TiN/o-ZrO2/TiN stack in short circuit ((001)-oriented Pca2_1 film, Ti-terminated (111) electrodes), 8 cation planes thick, rock-salt TiN strained to fit the film, abrupt single-domain model, polarization counted from cubic fluorite, with 1/2 O added for each outermost cation at its top interface, polarized away from the top interface by r²SCAN+rVV10 (remark: not checked against measurements; a band edge is near the Fermi level in r2SCAN+rVV10, so carriers may spill into the film) → polarisation perpendicular to the film for its central atomic structure at E = 0, relative to Fm-3m fluorite 50.6 μC/cm2, electric displacement field at the center of the film 49.7 μC/cm2